Q: What does r2SCAN give for Ga₂ZnAgRh₄ (P4/mmm)?
A: The reflectivity at 450 nm is 51 %, the reflectivity at 550 nm is 53 %, the reflectivity at 633 nm is 53 % and the reflectivity at 650 nm is 53 %.

Task: estimate the r2SCAN result for CaZr(PO4)2 (Pnma).
Answer: abs(CQ) for Zr 24.7 MHz and highest-frequency Zr NQR line 6.95 MHz

Task: estimate the r2SCAN+rVV10 result for Cs3La3CeS8 (R-3m).
Answer: n(Cs 5p) per atom summed over filled states 6.0, barycentre of the filled part of the Cs 5p band referenced to the valence band edge Ev -7.44 eV, n(La 5d) per atom summed over filled states 1.7, n(La 4f) per atom summed over filled states 0.2, barycentre of the filled part of the La 4f band referenced to the valence band edge Ev -0.54 eV and n(Ce 5d) per atom summed over filled states 2.1

Task: estimate the r2SCAN result for VCu₂LiSe₄ (P4̄2m).
Answer: first-neighbor distance r(V–Se) 2.33 Å, first-neighbor distance r(Cu–Se) 2.39 Å and first-neighbor distance r(Li–Se) 2.55 Å

Task: estimate the r2SCAN result for Ti2Ir9Zn (P4/mmm).
Answer: wavelength of the reflectance dip 690 nm and reflectance at the dip 57 %

Q: What does r2SCAN give for Ni₄Sr₂GeP₃ (P4̄m2)?
A: The average atomic basin volume of strontium from Bader analysis is 16.1 Å3, the average atomic basin volume of nickel from Bader analysis is 13.1 Å3, the average atomic basin volume of germanium from Bader analysis is 16.4 Å3 and the average atomic basin volume of phosphorus from Bader analysis is 18.8 Å3.

Task: estimate the r2SCAN+U+rVV10 result for VLiCs₂Cl₆ (P3̄m1).
Answer: mean local plus induced spin moment per V atom 2 Bohr magnetons

Q: What does r2SCAN give for NiLa₃ (Pnma)?
A: The hyperbolic window width is 0.00 eV and the average imaginary part of the interband relative permittivity (800–2500 nm) is 57.